According to DFT-PBE, ordered CaCd0.5Zn0.5O2 [Cm, #8] has a density ρ of 4.272 g/cm³, a ⟨d_NN⟩ of 2.120 Å, a cell length a of 12.06 Å, a unit-cell parameter b of 3.747 Å, a unit-cell edge length c of 6.506 Å and a β angle of the conventional unit cell of 121.6 °.